Simulation summary

When MoOCl3 (P42/mnm) is calculated with r²SCAN+rVV10, the formation enthalpy is -1.40 eV/atom. As measured, MoOCl3 (phase not stated) has a formation enthalpy of -623.08 kJ/mol, or -1.2916 eV/atom.
We ran r²SCAN+U+rVV10 on orthorhombic MoTl3Cl5 (Cmme, no. 67) and found that its formation enthalpy is -1.09 eV/atom.
We ran r²SCAN on RbBePO4 (F-43m) and found that its formation enthalpy is -2.66 eV/atom.
When NaTaS2 (P63/mmc) is calculated with r²SCAN, the formation enthalpy is -1.37 eV/atom.
When tetragonal Cu3Ba2O4Br2 (I4/mmm, no. 139) is calculated with r²SCAN, the formation enthalpy is -1.67 eV/atom.
We ran HSE06+D3 on monoclinic P4O8 (phosphorus tetroxide) (C2/c, no. 15) and found that its formation enthalpy is -1.87 eV/atom.
We ran PBE on tetragonal NiCs3Br5 (I4/mcm, no. 140) and found that its formation enthalpy is -1.32 eV/atom.
We ran r²SCAN+D4 on triclinic (C2H4O)(Br2) (P-1, no. 2) and found that its formation enthalpy is -0.28 eV/atom.
When monoclinic Au2NaCsS2 (Cm, no. 8) is calculated with r²SCAN+rVV10, the formation enthalpy is -0.76 eV/atom.
We ran r²SCAN on orthorhombic YLaGe3 (Cmcm, no. 63) and found that its formation enthalpy is -0.82 eV/atom.
When Cs3NiO2(O2)2 (C2/m) is calculated with r²SCAN+U, the formation enthalpy is -1.10 eV/atom.
When monoclinic Cu3CaNa2O6 (C2/m, no. 12) is calculated with r²SCAN, the formation enthalpy is -1.42 eV/atom.
We ran r²SCAN+rVV10 on tetragonal W7Nb2S (P4/nmm, no. 129) and found that its formation enthalpy is -0.21 eV/atom.
When hexagonal SnGa3Nb3Zr2 (P63/mcm, no. 193) is calculated with PBE, the formation enthalpy is -0.25 eV/atom.
We ran r²SCAN+rVV10 on monoclinic Be3Li2KP3 (P21/m, no. 11) and found that its formation enthalpy is -0.61 eV/atom.
When matlockite-type strontium fluorobromide is calculated with rev-vdW-DF2, the formation enthalpy is -3.21 eV/atom.